AM05 run on GaRhRuTa [I-4m2] (remark: doubtful: it includes the strain energy of another functional's geometry) finished: formation energy = -0.57 eV per atom
HSE run on CdTe₇Zn₆ [R3m] (remark: doubtful: it includes the strain energy of another functional's geometry) finished: formation energy = -0.60 eV per atom
WC run on CoNi₆Pt [P-6m2] (remark: doubtful: it includes the strain energy of another functional's geometry) finished: formation energy = 0.01 eV per atom
LDA run on Hg₂S₄SeZn₃ [I-4m2] (remark: doubtful: it includes the strain energy of another functional's geometry) finished: formation energy = -0.53 eV per atom
GGA-PBEsol run on C₂Cu₃GaLa₂Os₄ [I4mm] finished: formation energy = -0.09 eV per atom
r2SCAN+rVV10 run on AlCuMg₂ [P4mm] (remark: doubtful: it includes the strain energy of another functional's geometry) finished: formation energy = -0.05 eV per atom
GGA-PBEsol run on fergusonite LuNbO₄ [C2/c] finished: formation energy = -3.20 eV per atom
r²SCAN run on AgMgSrZn [R3m] finished: formation energy = -0.21 eV per atom
LDA run on Cu₂HgSe₂SnTe₂ [C2] (remark: doubtful: it includes the strain energy of another functional's geometry) finished: formation energy = -0.16 eV per atom
rVV10 run on Mg4Se2I3Br [Cm] finished: formation energy = -1.38 eV per atom
TPSS run on HgTeSe2 [C2/m], sheet, 1 layer (remark: doubtful: it includes the strain energy of another functional's geometry) finished: formation energy = -0.04 eV per atom
LDA run on Se₄SnTi [C2/m], two-dimensional crystal, 1-layer slab (remark: doubtful: it includes the strain energy of another functional's geometry) finished: formation energy = -0.58 eV per atom
PET-OMAD-S (machine-learned potential) run on InNZr₂ [Cmcm] finished: formation energy = -1.21 eV per atom
BEEF-vdW run on Cu₂LaSbSn [P4/nmm] (remark: doubtful: it includes the strain energy of another functional's geometry) finished: formation energy = -0.51 eV per atom
HSE run on CoGa₂ [Fddd] (remark: doubtful: it includes the strain energy of another functional's geometry) finished: formation energy = -0.07 eV per atom
r²SCAN run on Hf₂Rh₄ScZn [R-3m] finished: formation energy = -0.94 eV per atom